| Crystal | Symmetry | Case | Method | Remark | Result |
|---|---|---|---|---|---|
| monoclinic HfO2 | P21/c | molybdenum interstitial (Mo(i)), total spin moment of 2 μB in the +4 charge state and 1 μB in the +3 charge state | HISS | the spin is unsure; an unsure charge correction; the host also self-traps holes; such values missed their lab check | vertical transition energy for radiative hole capture, initial charge state +3 1.53 eV; E_opt (vertical), hole photoionization to the valence band from charge +4 3.36 eV |
| Si-I | - | niobium interstitial (Nb(i)), total spin moment of 3 μB in the +2 charge state and 2 μB in the +1 charge state | HISS | such values missed their lab check | vertical PL energy, conduction band electron captured by the defect at q = +2 0.89 eV; E_abs for electron photoemission to the conduction band from q = +1 (vertical) 1.07 eV; vertical transition energy for radiative hole capture, initial charge state +1 0.35 eV; E_opt (vertical), hole photoionization to the valence band from charge +2 0.53 eV |
| monoclinic ZrO2 | - | rhenium incorporated on the zirconium sublattice (Re(Zr)), total magnetic moment 2 μB for q = -1 and 1 μB for q = -2, metastable configuration at q = -2 | DFT-r2SCAN | one charge is never the lowest (negative U); one charge would lose its carrier to a band; the host also self-traps holes; such energies were too low in their lab check | vertical transition energy for radiative hole capture, initial charge state -2 2.87 eV |
| wurtzite GaN | P63mc | Rh on Ga's site, net spin 2 μB at charge 0 and 3 μB at charge -1 | HISS | such values missed their lab check | vertical PL energy, conduction band electron captured by the defect at q = 0 1.16 eV; E_abs for electron photoemission to the conduction band from q = -1 (vertical) 2.62 eV; vertical transition energy for radiative hole capture, initial charge state -1 1.44 eV; E_opt (vertical), hole photoionization to the valence band from charge 0 2.90 eV |
| zinc-blende SiC | - | nickel incorporated on the silicon sublattice (Ni(Si)), total spin moment of 1 μB in the +1 charge state and 2 μB in the 0 charge state | DFT-r2SCAN | such energies were too low in their lab check | vertical PL energy, conduction band electron captured by the defect at q = +1 1.07 eV; E_abs for electron photoemission to the conduction band from q = 0 (vertical) 1.53 eV; vertical transition energy for radiative hole capture, initial charge state 0 0.20 eV; E_opt (vertical), hole photoionization to the valence band from charge +1 0.65 eV |
| 2H-AlN | - | carbon incorporated on the nitrogen sublattice (C(N)), total magnetic moment 0 μB for q = +5 and 1 μB for q = +4, metastable configuration at q = +4 | DD-r²SCAN | it has rearranged away from the named sites; an unsure charge correction; such values missed their lab check | vertical PL energy, conduction band electron captured by the defect at q = +5 4.62 eV; E_opt (vertical), hole photoionization to the valence band from charge +5 2.03 eV |
| alpha-Al2O3 | R-3c | iridium interstitial (Ir(i)), total magnetic moment 0 μB for q = +3 and 1 μB for q = +2, metastable configuration at q = +3 | HISS | the same atoms are lower as another defect; such values missed their lab check | vertical PL energy, conduction band electron captured by the defect at q = +3 2.56 eV; E_abs for electron photoemission to the conduction band from q = +2 (vertical) 6.65 eV; vertical transition energy for radiative hole capture, initial charge state +2 2.79 eV; E_opt (vertical), hole photoionization to the valence band from charge +3 6.89 eV |
| alpha-quartz SiO2 | - | oxygen–hydrogen defect pair (O(i)–H(i)), total magnetic moment 1 μB for q = 0 and 0 μB for q = -1, metastable configuration at q = -1 | DFT-HSE06 | such energies were too low in their lab check | vertical PL energy, conduction band electron captured by the defect at q = 0 2.59 eV; E_abs for electron photoemission to the conduction band from q = -1 (vertical) 6.65 eV; vertical transition energy for radiative hole capture, initial charge state -1 1.17 eV; E_opt (vertical), hole photoionization to the valence band from charge 0 5.24 eV |